{"compound": "a single Ni adatom on bare β-Si3N4(0001)", "system": "unreacted with the surface", "method": "HSE06+D3(BJ)//r2SCAN+rVV10", "remark": "the same calculation in r2SCAN+rVV10 missed its lab check; the surface is metastable, as it has a lower form", "binding energy relative to the free atom (positive = bound) [eV]": 3.96}